Computed values

Al3EuGaNi (space group Cmcm) / r²SCAN / E_f -0.52 eV atom⁻¹
potassium tetrafluoropalladate(II) (space group C2/m) / r2SCAN+rVV10 / E_f -2.41 eV atom⁻¹
AlHPbSr (space group P3m1) / r2SCANh / E_f -0.49 eV atom⁻¹
NaMnCrO4 (space group Imma) / r2SCAN+U / E_f -2.07 eV atom⁻¹
AlHgN2Ti6 (space group Fm-3m) / r²SCAN / E_f -1.00 eV atom⁻¹
potassium hexafluoroprotactinate(V) (space group R3) / r²SCAN / E_f -3.83 eV atom⁻¹
LaNSZn (space group R3m) / r2SCAN+rVV10 / E_f -1.22 eV atom⁻¹
AgIn4Ir (space group I4/mcm) / r²SCAN / E_f -0.15 eV atom⁻¹
LiN2W (space group P63/mmc), spin polarization neglected / r²SCAN / E_f -0.69 eV atom⁻¹
Lu4O5Se (space group P-3m1) / r2SCAN+rVV10 / E_f -3.61 eV atom⁻¹
K2Co3Se4 (space group Ibam) / r²SCAN / E_f -0.72 eV atom⁻¹
Ir2V (space group Immm) / PBE / E_f -0.37 eV atom⁻¹